Calculated properties

Task: estimate the r2SCAN+rVV10 result for one Nb atom on free-standing monolayer 1T-HfS2 with two S vacancies, one in each face and as close as they can be (remark: not checked against measurements).
Answer: penetration barrier through the sheet from the landing site 2.12 eV

Task: estimate the r2SCAN+rVV10 result for polar Pca2₁ Hf0.5Zr0.5O2 with cation-site fractions of 3.12% Sr and 6.25% Ta (stress-free, Zr15Hf14Ta2SrO64 SQS supercell, one configuration).
Answer: volume per cation site 33.66 Å^3 and mean polar off-site displacement of the anion sublattice from fluorite 0.288 Å

Q: What does DFT-PBEsol give for the band of the rock of CH3 bonded to Si (mixed with the antisymmetric Si-C stretch of CH3 bonded to Si; the 3rd highest in wavenumber of 3 such; 2 modes per cell) at the reacting site after the step O-H* + SiMe3(NMe2) → O-SiMe3* + HNMe2 on hydroxylated α-Al2O3(1-102) slab bearing 4.1 terminal and 4.1 bridged OH per square nanometer of surface (cell area 1.2 nm²) (remark: such values missed their lab check in r2SCAN+rVV10; the product may have lower forms)?
A: The harmonic vibrational frequency (intensity-weighted average) is 649 cm⁻¹.

Task: estimate the optB88-vdW on rev-vdW-DF2 geometries result for an ordered monolayer of the thiol C8H18S (R-SH → RS* + ½ H2, R = octyl) on clean RuAl(110) surface (coverage 3.19 molecules nm⁻², 2 per surface cell) (remark: this kind of calculation missed its lab check; r2SCAN+rVV10's magnetism here may be an artefact; such changes were mostly too negative; noisy by about 0.05 eV).
Answer: work function difference (coated minus uncoated) -1.00 eV

Task: estimate the rev-vdW-DF2 result for the band of the scissor of CH2 bonded to C and N (mixed with the antisymmetric deformation of CH3 bonded to C; the lower in wavenumber of 2 such; one mode per cell) at the reacting site before the step N-Hf(NH2)(NEtMe)2* + NH3 → N-Hf(NH2)2(NEtMe)* + HNEtMe (earlier: Hf(NEtMe)4 binds at N-H and loses NEtMe as HNEtMe, then NH3 replaces the grafted group's NEtMe with NH2, releasing HNEtMe) on NH2/NH-terminated β-Si3N4(0001) (6.0 NH2 nm⁻², 6.0 NH nm⁻²) (cell area 1.5 nm²) (remark: such values missed their lab check in r2SCAN+rVV10).
Answer: harmonic frequency ω 1419 cm⁻¹

Task: estimate the r2SCAN+rVV10 result for a loss peak (mostly the O-H stretch of hydrogen-bonded OH bonded to Si; the lower in wavenumber of 2 such) in the infrared difference spectrum (after less before, reacting groups only, field normal to the surface, 20 cm-1 line width) of the step O-Ru(C5H5)(CO)2* + H2O → O-Ru(OH)(CO)2* + CpH (earlier: RuCpEt(CO)2 binds at O-H and loses Et as C2H6) on α-cristobalite SiO2(101) with 4.9 single silanols per nm² (1.6 nm² cell) (remark: such values missed their lab check in r2SCAN+rVV10; the product may have lower forms).
Answer: harmonic frequency ω 3472 cm⁻¹

Q: What does PBEsol on r2SCAN geometries give for vacancy-mediated migration of magnesium in Ni3Si (#221) (substitutional on the Ni site, paired with V_Ni) (remark: not checked against measurements)?
A: The binding energy of the solute–vacancy pair (positive values mean binding) is 0.26 eV.

Q: What does HSE06 ΔSCF on r2SCAN geometries give for the metal atom (of those within 4 Å) whose 1s level changes most at an O vacancy (charge +2) in amorphous gallium zinc oxide with an atomic Ga:Zn ratio of 5:1 (remark: not checked against measurements; a learned potential made the glass; without the cell's charged background, about 0.2 eV higher per unit of positive charge; most sites include a lasting rearrangement of the glass)?
A: The ΔE_B(Zn 2p) relative to the Zn average in the defect-free film (mean of 7 sites where the atom is Zn) is 0.44 eV, the lower end of the range of Zn 2p binding-energy shifts ΔE_b at 7 Zn sites (zero at the Zn mean of the film without defects) is -0.26 eV and the E_b(Zn 2p, highest of 7 Zn sites) − E_b(Zn 2p, defect-free film mean) is 0.89 eV.

Task: estimate the DFT-r2SCAN result for oxygen-site nitrogen in HfO2 (#29) (O site with 4 Hf ligands, mean bond length 2.18 Å, net spin moment 0 μB when the charge is +5 and 1 μB when it is +4, metastable geometry at charge +5) (remark: it has rearranged away from the named sites; one charge is never the lowest (negative U); an unsure charge correction; one charge would lose its carrier to a band; a lower structure may be missing; from an extrapolated curve; such values missed their lab check).
Answer: energy released on relaxing charge state +5 from the equilibrium geometry of charge state +4 to its own 0.77 eV and S (q = +5, from the q = +4 geometry) 23

Q: What does r2SCAN+rVV10//rev-vdW-DF2 give for SiH2Cl2* dissociation to SiHCl2* + H* over I-precovered (5.9 nm⁻²), Si-terminated C54-TiSi2(111) (surface cell area 1.36 nm²) (remark: the same calculation in rev-vdW-DF2 missed its lab check on clean surfaces' barriers; the surface itself rearranges; the layer rearranges into a lower form than its reference; the layer has a lower arrangement that the search missed; counts from the reactant's rearranged layer; the top may be too high, as its layer is in a higher form than the reactant's)?
A: The E_a from the adsorbed reactant is 1.12 eV.

Task: estimate the harmonic transition-state theory on RPBE//rev-vdW-DF2 result for the reaction NiCp(NO)* → Ni(NO)* + (Cp)* on Ni/Si-terminated NiSi(111) precovered with 5.2 CH3 per nm² (surface cell area 1.16 nm²) (remark: the layer rearranges into a higher form than its reference, and a lower one may exist; a lower path may have been missed; may be too fast, as any rise to the separated fragments isn't counted).
Answer: log10 of the probability of reaction per impinging gas molecule at 300 °C, provided the layer does not block it -30.4

Task: estimate the DFT-HSE06 result for silicon-site aluminum neighboring carbon-site boron in 4H-SiC (4H polytype, charge -1, spin 1/2, on the hexagonal site of Si and the quasi-cubic site of C, about Cs symmetry, nucleus: C with 3 Si at 1.85 Å and 1 Al at 1.96 Å, 3.29 Å from the atom with the most spin).
Answer: isotropic ¹³C hyperfine coupling constant 9.63 MHz, axial component b of the carbon-13 hyperfine tensor (A∥ = a + 2b) 3.41 MHz, net spin within the atom's Voronoi cell 0.030 electrons, N_s↑ − N_s↓ in the atom's PAW sphere 0.002 electrons and p contribution to the site's PAW-sphere spin magnetisation 0.017 electrons

Q: What does B3LYP-D4/C-PCM give for the first transition state in the aqueous cleavage of the Si-O bond of Si(CH3)(OH)2-OSiH3 (a cluster model of a low-k organosilicate) by water (4 further explicit waters, in pure water, associative path; at this point: Si-O forms and 2 H transfers)?
A: The r(Si–O_leaving) is 1.781 Å, the imaginary frequency (absolute value) is 643 cm⁻¹, the silicon–oxygen separation along the forming bond is 1.831 Å and the angle θ between the incipient bond and the bond to the leaving group (LG) is 171 degrees.

Task: estimate the DFT-HSE06 result for chlorine substituting for oxygen in amorphous indium zinc oxide with In:Zn = 2:1 (remark: a learned potential made the glass; not checked against measurements).
Answer: O vacancy filling energy standard deviation across sites (½Cl2 as the source, initial charge +2, final charge +1, Fermi energy at the CBM) 1.12 eV

Q: What does BEEF-vdW on rescaled rev-vdW-DF2 geometries give for Ir-substituted IrSi(011) (Si-terminated, one Si → Ir, site depth 2.7 Å) (axes chosen so that b < a < c) (remark: the same calculation in rev-vdW-DF2 missed its lab check on pure metals; a whole plane shifted sideways, so it may depend on the slab's size; reference state: a whole plane shifted sideways, so it may depend on the slab's size)?
A: The ΔE_seg (this site minus the equivalent site at 4.5 Å depth) is 0.30 eV.

Q: What does harmonic transition-state theory on rev-vdW-DF2 give for the reaction (CH3)2NNH2* → CH3N(CH2)NH2* + H* on Ru(0001) precovered with 4.9 C2H5 per nm² (1.02 nm² cell) (remark: this method missed its lab check on clean surfaces' barriers; the layer has a lower arrangement that the search missed; the search may have missed a lower arrangement of the layer; any barrier to entering the layer is left out; may be too fast, as any rise to the separated fragments isn't counted)?
A: The log10 of the probability of reaction per impinging gas molecule at 300 °C, provided the layer does not block it is -3.8.

Q: What does r2SCAN + harmonic transition-state theory give for a Ge dangling bond (backed by three Ge) near the interface of GeO2 on Ge(001) (1.5 Å into the Ge from interface 2, total charge -1, reaction: Ge-H → H in one of that atom's back bonds) (remark: one path at one site in one model; only H's modes are counted; no tunnelling; not checked against measurements)?
A: The k_H/k_D for the reverse reaction at 125 °C is 1.2 and the k_H/k_D for the reverse reaction at 400 °C is 1.3.

Q: What does r2SCAN on HSE06 geometries give for zirconium-site niobium neighboring interstitial fluorine in baddeleyite (ZrO2) (charge -2, spin 1, about C1 symmetry, nucleus: F with 3 Zr at 2.20 to 2.40 Å and 5 O at 2.30 to 2.53 Å, part of the defect, 3.28 Å from the atom with the most spin) (remark: in a test radical the isotropic part was over 25% off the all-electron value)?
A: The isotropic ¹⁹F hyperfine coupling constant is 2.65 MHz and the axial component b of the fluorine-19 hyperfine interaction (A∥ = a_iso + 2b) is 2.80 MHz.

Q: What does DFT-r2SCAN give for HfO2/GaAs(110) interface with a nearby oxygen vacancy (a-HfO2 region, 5.4 Å from interface 1 (top face of GaAs(110) facing HfO2), 3-fold coordinated to Hf) (remark: one site in one model; the glass itself may hold the carrier; not converged with the cell's size; a lower structure may be missing; the same calculation in HSE06 missed its lab check)?
A: The trap energy E_T − E_V for the +2/0 transition, with respect to the GaAs valence band is 0.84 eV.

Q: What does PBEsol ΔSCF on r2SCAN+rVV10 geometries give for a surface Co atom (bonded to 7 Si, and to Cl of the adsorbate; 0.5 Å below the adsorbate-free surface's top heavy atom; one of 2 alike) beside intact adsorbed MoCl5 on clean Si-Co-Si trilayer-terminated CoSi2(111) (adsorbate coverage of 0.91 per nm²) (remark: its lab check passed, but had no case like this; its calibration, in a metal, may not carry over; at best metastable, as a reacted form is lower)?
A: The Co 2p3/2 BE (vs. E_F, one-point calibration to experiment) is 778.33 eV.

Q: What does DD-PBE0 on HSE06 geometries give for Li on Zn's site next to Sn on Ga's site in InGaZnO4 (P2/m) (Ga and Zn ordered in rows, charge +1, spin 1/2, about C1 symmetry, nucleus: Ga with 5 O at 1.86 to 2.10 Å, 1.98 Å from the atom with the most spin) (remark: the isotropic part lacks core polarization)?
A: The ⁶⁹Ga isotropic hyperfine coupling is -63.8 MHz and the dipolar hyperfine coupling T(⁶⁹Ga) (A∥ = A_iso + 2T) is -1.05 MHz.

Task: estimate the optB88-vdW on rev-vdW-DF2 geometries result for an ordered monolayer of the phosphonic acid C6H2F5O3P (R-PO(OH)2 → RPO3H* + ½ H2, R = pentafluorophenyl) on bare Cu(100) (remark: not checked against measurements; a small difference, which magnifies errors).
Answer: ΔE_rxn per additional molecule for a coverage change from 2.63 to 3.16 nm⁻² (exothermic if negative) -3.1 eV and ΔE_rxn per additional molecule for a coverage change from 3.16 to 3.94 nm⁻² (exothermic if negative) -3.1 eV

Q: What does RPBE//rev-vdW-DF2 give for the reaction CNH* → NH* + C* on Al-terminated D023-ZrAl3(110) (remark: not checked against measurements)?
A: The reaction energy for separately adsorbed reactants and products is -1.01 eV.

Q: What does DFT-r2SCAN give for an O atom (bonded to 1 In, 2 Ga and 1 Zn; 2.92 Å from the defect) at an O vacancy holding one H (charge +1; as H on metal; the missing O was bonded to 1 In, 1 Ga and 1 Zn; nearest metals Ga at 1.7 Å, In at 2.3 Å, Zn at 2.4 Å, In at 3.3 Å and Zn at 3.3 Å) in a-InGaZnO (In:Ga:Zn = 2:1:2) (remark: not checked against measurements; a learned potential made the glass; without the cell's charged background, about 0.2 eV higher per unit of positive charge; with the core hole its sign may differ)?
A: The initial-state O 1s core-level shift (CLS) from the mean O binding energy in the defect-free film is 0.79 eV and the initial-state O 1s core-level binding energy shift relative to the same atom in the defect-free structure is -0.05 eV.